Simulation summary

We ran DFT (r2SCAN) on a (100) film of NbPt6Ni2 (ca. 11 Å thick, in the ordered crystal's own setting, outermost Pt sites occupied by Pd) and found that its electronic density of states near the Fermi level (within about 0.2 eV) is 0.902 states/eV per atom. When a sheet of MnPSe4 (C2/m) (2 monolayers) is calculated with GAM, the electronic density of states near the Fermi level (within about 0.2 eV) is 0.363 states/eV per atom, the DOS spin polarization near E_F is 11.94 % and the max. atomic spin moment m_s is 3.257 Bohr magnetons. When V2O3 (R-3) is calculated with DFT (PBEsol), the electronic density of states near the Fermi level (within about 0.2 eV) is 0.685 states/eV per atom, the DOS spin polarization near E_F is 33.72 % and the max. atomic spin moment m_s is 1.327 Bohr magnetons. Measurements on V2O3 (phase not stated) find an ordered moment of 1.2 μB (for V, antiferromagnetic phase). When the (001) surface of TaRhP (Pnma) (7.1 Å film) is calculated with hybrid DFT (HSE06), the electronic density of states near the Fermi level (within about 0.2 eV) is 0.415 states/eV per atom. We ran DFT (r2SCAN) on the (1 1 0) surface plane of CaYRh2 (P4/mmm) (4.8 Å thick layer) and found that its electronic density of states near the Fermi level (within about 0.2 eV) is 0.564 states/eV per atom. We ran DFT (PBEsol) on a (100) film of FeRh2Ge (ca. 8 Å thick, in the ordered crystal's own setting, outermost Fe sites occupied by Ru) and found that its electronic density of states near the Fermi level (within about 0.2 eV) is 0.963 states/eV per atom, its DOS spin polarization near E_F is -6.95 % and its max. atomic spin moment m_s is 3.010 Bohr magnetons. When the (001) surface of Au8Sn (I4/mmm) (6.1 Å film) is calculated with HSE12, the electronic density of states near the Fermi level (within about 0.2 eV) is 0.228 states/eV per atom. When the (11-20) surface plane of PtAuAg2 (R-3m) (5.6 Å thick layer) is calculated with optB88-vdW (remark: doubtful), the electronic density of states near the Fermi level (within about 0.2 eV) is 0.529 states/eV per atom. We ran DFT (PBEsol) on the (110) surface of Sc3HfCu2 (P4/mmm) (9.0 Å film) and found that its electronic density of states near the Fermi level (within about 0.2 eV) is 1.151 states/eV per atom. We ran DFT (r2SCAN) on the (1 0 0) surface plane of HfZrSn (P4/nmm) (6.1 Å thick layer) and found that its electronic density of states near the Fermi level (within about 0.2 eV) is 1.536 states/eV per atom. When IrCo7 (R-3m) is calculated with DFT (r2SCAN), the electronic density of states near the Fermi level (within about 0.2 eV) is 0.803 states/eV per atom, the DOS spin polarization near E_F is -63.37 % and the max. atomic spin moment m_s is 2.022 Bohr magnetons. We ran hybrid DFT (HSE06) on the (1 0 0) surface plane of Pd3Ag4 (Immm) (4.2 Å thick layer) (remark: doubtful) and found that its electronic density of states near the Fermi level (within about 0.2 eV) is 0.298 states/eV per atom. We ran hybrid DFT (HSE06) on the (1 0 0) surface plane of Sc2Al3Ge2 (C2/m) (14.4 Å thick layer) and found that its electronic density of states near the Fermi level (within about 0.2 eV) is 0.313 states/eV per atom. When Ti2TaIr (P4/mmm) is calculated with DFT (PBEsol), the electronic density of states near the Fermi level (within about 0.2 eV) is 0.899 states/eV per atom, the average Fermi velocity is 3.665 10⁵ m/s, the VRH shear modulus G is 59.09 GPa, the Hill-averaged Young's modulus is 161.0 GPa, the second-order elastic constant C11 is 243.8 GPa and the second-order elastic constant C12 is 219.1 GPa. When the (1 1 0) surface plane of Nb5Mn4Ru (P4/mmm) (6.5 Å thick layer) is calculated with DFT (r2SCAN), the electronic density of states near the Fermi level (within about 0.2 eV) is 0.755 states/eV per atom, the DOS spin polarization near E_F is -17.31 % and the max. atomic spin moment m_s is 3.129 Bohr magnetons. We ran optB88-vdW on the (1 1 0) surface plane of MgNb2Ir3 (P4/mmm) (6.2 Å thick layer) and found that its electronic density of states near the Fermi level (within about 0.2 eV) is 0.703 states/eV per atom. We ran r2SCAN+SOC on the (0 0 1) surface plane of Sn2HgS3 (I4/mmm) (17.7 Å thick layer) and found that its electronic density of states near the Fermi level (within about 0.2 eV) is 0.112 states/eV per atom. When the (1 1 0) surface plane of HfZrAg2 (P4mm) (7.3 Å thick layer) is calculated with r2SCAN+SOC, the electronic density of states near the Fermi level (within about 0.2 eV) is 0.838 states/eV per atom. We ran BEEF-vdW on the (1 0 0) surface plane of SrCu4Ga4 (I4/m) (8.3 Å thick layer) (remark: doubtful) and found that its electronic density of states near the Fermi level (within about 0.2 eV) is 0.265 states/eV per atom. We ran hybrid DFT (HSE06) on the (1 0 0) surface plane of Ca2Sc2Sb2P (I4/mmm) (9.7 Å thick layer) and found that its electronic density of states near the Fermi level (within about 0.2 eV) is 0.310 states/eV per atom. We ran r2SCAN+rVV10 on the (0 1 0) surface plane of Pd2Ni (Immm) (9.2 Å thick layer) and found that its electronic density of states near the Fermi level (within about 0.2 eV) is 1.069 states/eV per atom, its DOS spin polarization near E_F is -67.51 % and its max. atomic spin moment m_s is 1.163 Bohr magnetons. We ran DFT (r2SCAN) on the (110) surface of Ca2LaNi (P4mm) (5.0 Å film) and found that its electronic density of states near the Fermi level (within about 0.2 eV) is 0.992 states/eV per atom. We ran TASK on Y5P4S (I4/m) and found that its electronic density of states near the Fermi level (within about 0.2 eV) is 0.163 states/eV per atom. When a (110) film of Ta3Cr (ca. 9 Å thick, outermost chromium exchanged for manganese) is calculated with DFT (PBEsol), the electronic density of states near the Fermi level (within about 0.2 eV) is 1.005 states/eV per atom.